Calculations on modderite (cobalt arsenide) with r2SCAN yield a percent change of axes for 1 percent of volume (a) of 0.24, a percent change of axes for 1 percent of volume (b) of 0.31 and a percent change of axes for 1 percent of volume (c) of 0.45.